According to r²SCAN+rVV10, with faces that a learned potential relaxed and DFT didn't, Y$_4$C$_5$ [Pbam] has a 5 nm particle formation energy from slabs optimized with a machine learning potential rather than DFT of -0.308 eV atom⁻¹.

At the r²SCAN, with faces that a learned potential relaxed and DFT didn't level, Ti$_3$Al$_7$ [C2/m] shows a 5 nm particle formation energy from slabs optimized with a machine learning potential rather than DFT of -0.230 eV atom⁻¹.

At the r²SCAN, with faces that a learned potential relaxed and DFT didn't level, HoPtIn [P-62m] (face: (0 0 1)) shows a 5 nm particle formation energy from slabs optimized with a machine learning potential rather than DFT of -0.892 eV atom⁻¹.

According to r²SCAN+rVV10, with faces that a learned potential relaxed and DFT didn't, Sr$_4$Mg$_3$Ga$_5$ [P6$_3$/mmc] (face: (0 0 1)) has a 5 nm particle formation energy from slabs optimized with a machine learning potential rather than DFT of -0.184 eV atom⁻¹.

At the r²SCAN+U, with faces that a learned potential relaxed and DFT didn't level, VMo2O6 [P42/mnm] shows a 5 nm particle formation energy from slabs optimized with a machine learning potential rather than DFT of -2.058 eV atom⁻¹.

According to r²SCAN+rVV10, with faces that a learned potential relaxed and DFT didn't, two-layer pseudowollastonite (CaSiO3) [C2/c] has a 5 nm particle formation energy from slabs optimized with a machine learning potential rather than DFT of -3.190 eV atom⁻¹.

According to r²SCAN, with faces that a learned potential relaxed and DFT didn't, InGa3O6 [Cm] has a 5 nm particle formation energy from slabs optimized with a machine learning potential rather than DFT of -1.888 eV atom⁻¹.

At the r²SCAN, with faces that a learned potential relaxed and DFT didn't level, MgIrO$_4$ [P2/c] shows a 5 nm particle formation energy from slabs optimized with a machine learning potential rather than DFT of -1.367 eV atom⁻¹.

At the r²SCAN+U+rVV10, with faces that a learned potential relaxed and DFT didn't level, fresnoite-type Rb$_2$V$_3$O$_8$ shows a 5 nm particle formation energy from slabs optimized with a machine learning potential rather than DFT of -2.352 eV atom⁻¹.

According to r²SCAN, with faces that a learned potential relaxed and DFT didn't, Sc3ZrO6 [P21/m] has a 5 nm particle formation energy from slabs optimized with a machine learning potential rather than DFT of -3.530 eV atom⁻¹.

At the r²SCAN, with faces that a learned potential relaxed and DFT didn't level, CoTeO$_4$ [P2$_1$/c] (face: (1 0 0)) shows a 5 nm particle formation energy from slabs optimized with a machine learning potential rather than DFT of -1.015 eV atom⁻¹.

According to r²SCAN+rVV10, with faces that a learned potential relaxed and DFT didn't, BiInO$_2$ [P6$_3$/mmc] has a 5 nm particle formation energy from slabs optimized with a machine learning potential rather than DFT of -1.290 eV atom⁻¹.